Calculated properties

DD-PBE0 on HSE06 geometries predicts that Si on Y's site next to Zr on Y's site in cubic Y2O3 (Ia-3) (charge +1, spin 1/2, on the Y site with 6 O at a mean 2.28 Å and the Y site with 6 O at a mean 2.28 Å, about C1 symmetry, nucleus: Zr with 6 O at 2.05 to 2.76 Å, part of the defect and with the most spin) (remark: not checked against measurements; this charge is never the stable one) has a quadrupole coupling eQVzz/h of ⁹¹Zr of -51.7 MHz. PBEsol on HSE06 geometries predicts that a complex of substitutional chlorine on the carbon site and substitutional aluminum on the silicon site in 4H-silicon carbide (P6$_{3}$mc) (4H, charge state +1, spin 1/2, hh configuration on C and Si sites, near-Cs symmetry) has a net spin on all the Al atoms of 0.00 electrons, a net spin on all the C atoms of 0.29 electrons, a net spin on all the Cl atoms of 0.02 electrons and a net spin on all the Si atoms of 0.69 electrons. rev-vdW-DF2//r2SCAN+rVV10 gives BCl3 adsorbed on Ge(100)-(2×1), with one SH and one H on each dimer, and every SH on the same side of the row (coverage 0.78 per nm², intact) (remark: not checked against measurements) an adsorption energy (negative if bound) of -0.56 eV. rev-vdW-DF2 gives NH2NH adsorbed on Mo(110) precovered with 1.1 PhMe per nm² (simulation cell of 1.75 nm² in the surface plane) (remark: this method missed its lab check on clean surfaces) a formation energy (against NH3(g) and H2(g)) of -0.25 eV. RPBE//r2SCAN+rVV10 gives the ligand transfer F* + Al(C2H5)3 → C2H5* + AlF(C2H5)2, which hands C2H5 to a top Ga atom (originally bonded to 5 F) on GaF3(01-12) at its fivefold site (2.01 nm² cell) (remark: r2SCAN+rVV10 missed its lab check on barriers; a lower path may exist) an activation barrier (from the adsorbed state) of 0.99 eV, a transition-state energy (relative to the separated reactants) of -0.16 eV and a reverse barrier (from the adsorbed products) of 0.43 eV. G₀W₀@r2SCAN + r2SCAN relaxation energies predicts that interstitial ruthenium in cubic dysprosium oxide (remark: a lower state may be missing; less sure for a partly filled d or f shell; the host's gap may be too narrow; not converged with the cell's size; not checked against measurements) has a transition level above valence band (+2/+1) of 3.73 eV. r2SCAN molecular dynamics predicts that the recoil ejection of SiO2(OH)2 from the surface of Si$_{0.5}$Ge$_{0.5}$ (100) (2×1) dimer-reconstructed surface, one H per dimer atom, with 13.1 extra O/nm² (kick along the outward normal to the group SiO2(OH)2 as a whole with ligands that it shared with its neighbours, which has 1 O-Ge and 1 O-Si bonds to the surface and whose Si lies 1.80 Å below the highest atom, 1.22 nm² cell at 0 K, one trajectory after a recoil of 12.43 eV) (remark: may be off, as the trajectory didn't conserve energy well) has a gain in potential energy (at 11.8 fs) of 2.37 eV, a gain in potential energy (at 23.8 fs) of 4.80 eV, a gain in potential energy (at 40.3 fs) of 6.97 eV, a gain in potential energy (at 65.54 fs) of 8.21 eV, a gain in potential energy (at 112.96 fs) of 9.20 eV and a gain in potential energy (at 164.82 fs) of 9.27 eV. PBE0-D3(BJ) on r2SCAN+rVV10 geometries predicts that the reaction Al-O + NH3 → Al-NH2 + H-O of one molecule with one Al-O bond in amorphous Al2SiO5 (at one 1.72 Å bond picked for a low transition state and for a low product, with the attacked Al bonded to 4 O, and the leaving O to 2 Al at an angle of 169° to the bond) (remark: the same calculation in r2SCAN+rVV10 missed its lab check on reaction energies; a learned potential made the glass; other bonds change too; the search is unsure in glasses with a metal; the attacked bond doesn't fully break) has a reaction energy (from the free gas and the empty glass, negative if favourable) of -1.28 eV. rev-vdW-DF2 predicts that the reaction CH2CHCH* → CH2CCH* + H* on Al-terminated Ni2Al3(10-11) has a C-H distance in the transition state (breaking bond) of 1.77 Å, a magnitude of the transition state's imaginary frequency (rigid slab) of 812 cm-1, a net Bader charge on the adsorbate in the transition state of -2.86 e and a zero-point correction to the forward barrier of -0.19 eV. DD-r2SCAN gives interstitial platinum in sapphire (alumina) (total spin moment of 1 μB in the +1 charge state and 0 μB in the 0 charge state) (remark: one vibration describes it poorly; such values missed their lab check) a Huang Rhys factor (charge +1, from the geometry of charge 0) of 68, an effective phonon energy (charge +1, along the +1/0 configuration coordinate) of 26 meV, a Huang Rhys factor (charge 0, from the geometry of charge +1) of 72, an effective phonon energy (charge 0, along the +1/0 configuration coordinate) of 26 meV, an emission width at 0 K (electron capture at charge +1) of 0.50 eV and an emission width at 0 K (hole capture at charge 0) of 0.50 eV. ωB97X-D3(BJ) predicts that the gas-phase abstraction Cu(P(CH3)3)Cp + Cl → Cu(P(CH2)(CH3)2)Cp + HCl has a reaction entropy at 298 K and 1 bar of 36.9 J/(mol K) and a zero-point contribution to the reaction enthalpy of -19.1 kJ/mol. ωB97M-V/SMD//B3LYP-D4 predicts that the acidic hydrolysis of Ge(OH)$_{3}$-OSiH$_{3}$ (model cluster for the oxide of SiGe) at its Ge–O bond using H$_{3}$O⁺ in aqueous medium (1 further explicit water, etchant at 1 mol/L, associative path) (remark: this method missed its lab check; with so few waters the separated reactants lie too high, so the etchant seems too reactive) has an electronic energy of the reactant complex relative to the separated reactants of -40.0 kJ/mol, an electronic energy of the first transition state relative to the separated reactants (Ge-O forms and H transfer) of -12.1 kJ/mol, an electronic energy of the first intermediate relative to the separated reactants (adduct) of -14.0 kJ/mol, an electronic energy of the second transition state relative to the separated reactants (H transfer) of -14.3 kJ/mol, an electronic energy of the second intermediate relative to the separated reactants (adduct) of -21.0 kJ/mol and an electronic energy of the third transition state relative to the separated reactants (Ge-O breaks and H transfer) of 0.0 kJ/mol. binary-encounter-Bethe (BEB) theory on G0W0 levels//ωB97X-D3(BJ) predicts that gaseous NbCl4(OSiMe3) (name: tetrachloro(trimethylsiloxo)niobium) (remark: not checked against measurements) has a total electron-impact ionization cross section at 100 eV of 31.1 Å², a total electron-impact ionization cross section at 200 eV of 24.2 Å², a total electron-impact ionization cross section at 500 eV of 14.0 Å² and a total electron-impact ionization cross section at 1000 eV of 8.44 Å². r2SCAN gives diamond (Fd-3m) with Al on 3.12% of the C sites (5.5×10²¹ cm⁻³) (periodic array of neutral dopants, at the undoped r2SCAN lattice) a mean linear lattice strain if the cell were freed of 1.883 % and a linear lattice strain per dopant density of 3.40 Å³. RPBE on rescaled rev-vdW-DF2 geometries predicts that a layer of F atoms adsorbed on the (110) surface of CoAl terminated by Al and Co (θ_F = 4.4 atoms/nm²) (remark: the same calculation in rev-vdW-DF2 missed its lab check on pure metals) has a mean adsorption energy per F atom (F taken from gaseous HF minus ½ H2, negative if exothermic) of -0.77 eV. r2SCAN+rVV10 predicts that MeOH adsorbed on fluorinated anatase TiO2(001), with 4.7 terminal F per nm² (molecular adsorbate, areal density 0.78 nm⁻²) (remark: the real surface's reconstruction is left out) has a shortest bond from adsorbate O to surface Ti of 2.06 Å, a shortest hydrogen bond (O-H···F, from the adsorbate's H to the acceptor) of 1.92 Å, a largest change in C-O bond length on adsorption of 0.023 Å, a largest change in O-H bond length on adsorption of 0.019 Å and a largest change in C-H bond length on adsorption of -0.009 Å.